First-principles data

In the lab, MgO2 (Pa-3) shows a cohesive energy of 4.388 eV per atom (single crystal, atomization enthalpy at 298.15 K). Within diffusion Monte Carlo on cohesion (with LDA's fixed nodes), cubic magnesium peroxide is found to have a cohesive energy E_coh from diffusion quantum Monte Carlo of 4.21 eV per atom.

Within r²SCAN+DMFT at 600 K with a fixed double counting, Nb2CrB2 (space group P4/mbm) is found to have a DMFT magnetic-ion character of the band-edge states (lesser of the two edge values, 0 if there is no gap or a broad band defines it) of 0.00 % and a mean persistent Cr moment (DMFT) of 0.13 μB.

Ag2CdGeSe4 (space group I-4) was studied in HSE06 hybrid DFT, where its calculated min. direct gap equals 1.17 eV, its density equals 5.56 g/cm³ and its formation energy with respect to competing phases equals -13 meV atom⁻¹.

Within r²SCAN+U, BiMgVO5 (space group P21/c) is found to have a B0 of 79 GPa.

Within r2SCAN meta-GGA, the niobium chromium boride NbCrB (space group Pnma) is found to have an E_f of -0.5 eV per atom.

A (01-11) slab of cobalt aluminum fluoride CoAl2F9 (space group P-3m1) was studied in r2SCAN meta-GGA, where its surface energy equals 0.8 J/m^2.

Within r2SCAN meta-GGA, the iridium indium boride Ir9In5B4 (space group P-62m) is found to have a B0 of 196 GPa.

the gadolinium molybdenum oxide Gd3MoO7 (space group P212121) was studied in r²SCAN+DMFT at 600 K, paramagnetic, where its largest instantaneous local magnetic moment along one axis from DMFT equals 1.62 μB and its largest long-lived local moment along one axis in paramagnetic DMFT equals 0.85 μB.

FeNiPt2 intermetallic (space group P4/mmm) was studied in r2SCAN meta-GGA, where its magnetization M equals 1.3 μB/atom.

the titanium niobium arsenide TiNbAs (space group Pnma) was studied in r2SCAN meta-GGA, where its E_f equals -0.8 eV per atom.

Sc3CO2 (space group C2/m) was studied in r2SCAN meta-GGA, where its E_f equals -2.6 eV per atom.

Within HSE06 hybrid DFT, BaSiTe3 (space group P-1) is found to have a calculated electronic band gap of 1.6 eV.

As measured, PdSi (Pnma) has a density of 7.69 g/cm³. MnP-type palladium monosilicide was studied in r2SCAN meta-GGA, where its density equals 7.56 g/cm³, its formation energy with respect to competing phases equals 2 meV atom⁻¹, its atomization energy per atom equals 4.89 eV per atom and its DOS(EF) equals 0.25 per eV per atom.

Within r2SCAN meta-GGA, erbium tantalate (space group P2/c) is found to have an E_f of -3.6 eV per atom.

As2Ni2O8Sr (space group R-3) was studied in the RPA on the spins' coupling (on r²SCAN+U's orbitals) (remark: too small to rank the orders), where its RPA energy difference ΔE = E(AFM) − E(FM) equals -3 meV per magnetic atom.

Within r2SCAN meta-GGA, gamma-triphosphorus pentanitride (space group Imm2) is found to have a magnetization M of 0.0 μB/atom.

NaPS4Sr (space group P21/m) was studied in r²SCAN+rVV10, where its magnetization M equals 0.0 μB/atom.

the thallium mercury telluride Tl2Hg3Te4 (space group C2/c) was studied in r²SCAN+rVV10, where its density equals 8.72 g/cm³, its formation energy with respect to competing phases equals -18 meV atom⁻¹ and its atomization energy per atom equals 2.12 eV per atom.

Within r2SCAN meta-GGA, a (10-1) slab of manganese iron silicide MnFeSi2 (space group P21) is found to have a work function Φ of 4.9 eV.

Within r2SCAN meta-GGA, Cr23C6-type Fe23B6 (space group Fm-3m) is found to have a magnetization M of 2.0 μB/atom.

the hafnium chromium boride HfCr2B2 (space group I4/mmm) was studied in r2SCAN meta-GGA, where its shear strain at peak stress equals 25 % and its (001)[100] ideal shear strength equals 40.6 GPa.

Within r²SCAN+rVV10, Ag2SnF7 (space group C2/c) (metal: Li, role: cathode) is found to have a V_avg (vs. Li, lower cutoff 1.5 V) of 3.52 V, a specific capacity for lithium down to 1.5 V of 401 mAh/g and a volume change on Li uptake down to 1.5 V of 37 %.

Within GW (G0W0@HSE06), the cesium barium gallium fluoride CsBa2Ga2F11 (space group I4/mmm) is found to have a calculated electronic band gap of 11.4 eV.

the calcium platinum silicide CaPt2Si (space group P6222) was studied in r2SCAN meta-GGA, where its E_f equals -1.1 eV per atom.

Within PBEsol+DMFT at 600 K, paramagnetic, the lanthanum nickel iridium oxide LaNiIrO6 (space group P1) (double counting: following, bands: pbesol, kelvin: 600) is found to have an Eg (DMFT, paramagnetic) of 0.0 eV, a long-time μ_loc (DMFT) of 1.54 μB and an instantaneous local moment (DFT+DMFT) of 1.722 μB.

VPt8 intermetallic (space group I4/mmm) was studied in r2SCAN meta-GGA, where its modulus of rigidity (G) equals 89 GPa and its Young modulus equals 239 GPa.

The (150) surface of Ti2Ge3 (space group Cmce) was studied in r2SCAN meta-GGA, where its work function Φ equals 4.3 eV.

the lithium mercury gallium sulfide LiHg2GaS4 (space group I-4) was studied in TASK, where its TASK-calculated energy separation between the lowest direct gap and the fundamental gap equals 0.00 eV.

Within AFQMC on cohesion (with the RPA's size correction), bismuth copper oxyselenide (space group P4/nmm) is found to have an AFQMC atomization energy per atom of 3.585 eV per atom and a correlation fraction of the cohesive energy (E_coh^corr/E_coh) of 65 %.

Within GW (G0W0@HSE06), Cd4SSe3 (space group Pmn21) is found to have a calculated electronic band gap of 2.2 eV.

the lanthanum nickel germanide La4Ni3Ge (space group Pmm2) was studied in r2SCAN meta-GGA, where its E_f equals -0.4 eV per atom.

Within r2SCAN meta-GGA, magnesium orthosilicate (130) (space group Cmc21) is found to have a surface energy of 0.9 J/m^2.